DFT results

We ran hybrid DFT (HSE06) on an intermetallic NbW3Mo6(100) slab in P2_1/m (t_film = 14.9 Å) and found that its D(E) averaged from about 0.2 eV below to about 0.2 eV above E_F is 0.520 states/eV per atom.

When an Y3AsS2(11-20) slab in P-3m1 (t_film = 7.9 Å) is calculated with DFT (LDA), the D(E) averaged from about 0.2 eV below to about 0.2 eV above E_F is 0.546 states/eV per atom.

We ran DFT (PBEsol) on the (10-10) surface of Ta2AlC MAX phase in P63/mmc (13.3 Å film) and found that its D(E) averaged from about 0.2 eV below to about 0.2 eV above E_F is 0.468 states/eV per atom.

When the (100) surface of Au4Ag3Sn2 in C2/m (8.7 Å film) is calculated with DFT (r2SCAN) (remark: doubtful: the cells may differ in a second way, such as a distortion that only some of them made, so their differences needn't come from the stated change), the D(E) averaged from about 0.2 eV below to about 0.2 eV above E_F is 0.240 states/eV per atom.

When an ordered Hf0.5Ti1.5Pd(110) slab in P4mm (t_film = 4.4 Å) is calculated with DFT (r2SCAN), the D(E) averaged from about 0.2 eV below to about 0.2 eV above E_F is 1.235 states/eV per atom.

When the (010) face of barium strontium rhodium oxide BaSr2RhO5 in Immm (t_film = 8.9 Å) is calculated with hybrid DFT (HSE06), the D(E) averaged from about 0.2 eV below to about 0.2 eV above E_F is 0.036 states/eV per atom, the degree of spin polarisation around E_F is -100 % and the max. atomic spin moment m_s is 0.728 μ_B.

When an intermetallic Sc3Pd2Cu(110) slab in P4/mmm (t_film = 4.6 Å) is calculated with DFT (PBEsol), the D(E) averaged from about 0.2 eV below to about 0.2 eV above E_F is 0.893 states/eV per atom.

When the (10-10) face of scandium vanadium boride ScV2B6 in P6/mmm (t_film = 9.1 Å) is calculated with DFT (r2SCAN), the D(E) averaged from about 0.2 eV below to about 0.2 eV above E_F is 0.328 states/eV per atom.

When a (100)-oriented film of hafnium silicide Hf2Si (~10 Å thick) is calculated with WC, the D(E) averaged from about 0.2 eV below to about 0.2 eV above E_F is 0.708 states/eV per atom.

We ran DFT (PBEsol) on an inverse Heusler AlFeMn2(110) slab (t_film = 8.0 Å) (remark: doubtful) and found that its D(E) averaged from about 0.2 eV below to about 0.2 eV above E_F is 1.062 states/eV per atom, its degree of spin polarisation around E_F is 8.40 % and its max. atomic spin moment m_s is 3.014 μ_B.

When an intermetallic SrZnGa2(001) slab in Cmcm (t_film = 6.7 Å) is calculated with rev-vdW-DF2 (remark: doubtful), the D(E) averaged from about 0.2 eV below to about 0.2 eV above E_F is 0.474 states/eV per atom.

When intermetallic Ir4Ni in R-3m is calculated with r2SCAN+rVV10, the D(E) averaged from about 0.2 eV below to about 0.2 eV above E_F is 1.100 states/eV per atom.

We ran GAM on RuCaAsF in P4/nmm and found that its D(E) averaged from about 0.2 eV below to about 0.2 eV above E_F is 0.236 states/eV per atom.

When the (001) surface of β-LiSn in I41/amd (4.3 Å film) is calculated with hybrid DFT (HSE06), the D(E) averaged from about 0.2 eV below to about 0.2 eV above E_F is 0.461 states/eV per atom.

We ran r2SCAN+D3(BJ) on the (110) surface of RuRhAlSi in F-43m (10.4 Å film) and found that its D(E) averaged from about 0.2 eV below to about 0.2 eV above E_F is 0.346 states/eV per atom.

We ran hybrid DFT (HSE06) on a La5CS4(110) slab in I4/m (t_film = 12.9 Å) and found that its D(E) averaged from about 0.2 eV below to about 0.2 eV above E_F is 0.352 states/eV per atom.

We ran DFT (PBEsol) on the (010) surface of La2PdCu in Amm2 (7.9 Å film) and found that its D(E) averaged from about 0.2 eV below to about 0.2 eV above E_F is 0.928 states/eV per atom.

We ran hybrid DFT (HSE06) on the (110) surface of WMo9 in P4/mmm (8.9 Å film) (remark: doubtful) and found that its D(E) averaged from about 0.2 eV below to about 0.2 eV above E_F is 0.660 states/eV per atom.

We ran DFT (PBEsol) on intermetallic RuRh2Pd in R-3m and found that its D(E) averaged from about 0.2 eV below to about 0.2 eV above E_F is 1.017 states/eV per atom, its average Fermi velocity is 5.049 10⁵ m/s, its Hill shear modulus is 144.8 GPa, its VRH Young's modulus is 370.1 GPa, its stiffness matrix element C11 is 524.0 GPa and its stiffness matrix element C12 is 182.0 GPa.

We ran DFT (r2SCAN) on a (110)-oriented film of intermetallic Fe2PtAu (approximately 8 Å thick, with Cu on the outermost Au sites) and found that its D(E) averaged from about 0.2 eV below to about 0.2 eV above E_F is 0.640 states/eV per atom, its degree of spin polarisation around E_F is -60.90 % and its max. atomic spin moment m_s is 3.259 μ_B.

We ran DFT (PBEsol) on V2CGe in R3m and found that its D(E) averaged from about 0.2 eV below to about 0.2 eV above E_F is 0.658 states/eV per atom, its average Fermi velocity is 3.182 10⁵ m/s, its Hill shear modulus is 116.9 GPa, its VRH Young's modulus is 294.1 GPa, its stiffness matrix element C11 is 332.0 GPa and its stiffness matrix element C12 is 123.4 GPa.

We ran HSE12 on SrCa2Zn2Ga2 in R-3m and found that its D(E) averaged from about 0.2 eV below to about 0.2 eV above E_F is 0.262 states/eV per atom.

When an intermetallic Mg4ZrZn5(110) slab in P4/mmm (t_film = 6.8 Å) is calculated with r2SCAN+D3(BJ) (remark: doubtful), the D(E) averaged from about 0.2 eV below to about 0.2 eV above E_F is 0.499 states/eV per atom.

When the vanadium tungsten germanide VWGe4 in C2/m is calculated with DFT (r2SCAN), the D(E) averaged from about 0.2 eV below to about 0.2 eV above E_F is 0.360 states/eV per atom.